crystal, space group, system, functional, calculated smallest direct gap [eV]
Zn4O3S(100), I-42m, 11.9 Å film, vdW-DF2, 0.220